Computed values

optB86b-vdW on r2SCAN geometries run on cubic Nb (space group Im-3m), dissolved Cu (remark: the same calculation in r2SCAN missed its lab check) finished: activation energy for interstitial diffusion at equilibrium, referenced to the most stable site = 2.64 eV
r2SCAN meta-GGA run on tetragonal Ti2N (space group P4_2/mnm), dissolved Cu, rich limits set by the pure elements or spontaneous vacancies, ignoring other compounds (remark: not checked against measurements) finished: equilibrium interstitial diffusion activation energy Q in the Ti-rich limit, measured from its lowest-energy site = 0.89 eV, equilibrium interstitial diffusion activation energy Q in the N-rich limit, measured from its lowest-energy site = 2.63 eV
PBEsol on r2SCAN geometries run on tetragonal Ta (space group P4_2/mnm), dissolved Si (remark: the same calculation in r2SCAN missed its lab check) finished: activation energy for interstitial diffusion at equilibrium, referenced to the most stable site = 3.74 eV
optB86b-vdW on r2SCAN geometries run on Ta4N5 (space group I4/m), dissolved Al, rich limits set by the pure elements or spontaneous vacancies, ignoring other compounds (remark: not checked against measurements) finished: equilibrium interstitial diffusion activation energy Q in the Ta-rich limit, measured from its lowest-energy site = 4.89 eV, equilibrium interstitial diffusion activation energy Q in the N-rich limit, measured from its lowest-energy site = 7.15 eV
optB86b-vdW on r2SCAN geometries run on hexagonal VN (space group P-6m2), dissolved Cu, rich limits set by the pure elements or spontaneous vacancies, ignoring other compounds (remark: not checked against measurements) finished: equilibrium interstitial diffusion activation energy Q in the V-rich limit, measured from its lowest-energy site = 6.86 eV, equilibrium interstitial diffusion activation energy Q in the N-rich limit, measured from its lowest-energy site = 9.60 eV
RPBE on r2SCAN geometries run on WN (space group Pm-3m), dissolved Ag, rich limits set by the pure elements or spontaneous vacancies, ignoring other compounds (remark: not checked against measurements) finished: equilibrium interstitial diffusion activation energy Q in the W-rich limit, measured from its lowest-energy site = 4.31 eV, equilibrium interstitial diffusion activation energy Q in the N-rich limit, measured from its lowest-energy site = 4.73 eV
PBEsol on r2SCAN geometries run on Ti5Si3 (space group P63/mcm), dissolved W, rich limits set by the pure elements or spontaneous vacancies, ignoring other compounds (remark: not checked against measurements) finished: equilibrium interstitial diffusion activation energy Q in the Ti-rich limit, measured from its lowest-energy site = 3.20 eV, equilibrium interstitial diffusion activation energy Q in the Si-rich limit, measured from its lowest-energy site = 4.55 eV
PBEsol on r2SCAN geometries run on hexagonal ZrB2 (space group P6/mmm), dissolved Ru, rich limits set by the pure elements or spontaneous vacancies, ignoring other compounds (remark: not checked against measurements; may not be converged with the cell's size; this route is in doubt) finished: equilibrium interstitial diffusion activation energy Q in the Zr-rich limit, measured from its lowest-energy site = 6.93 eV, equilibrium interstitial diffusion activation energy Q in the B-rich limit, measured from its lowest-energy site = 9.94 eV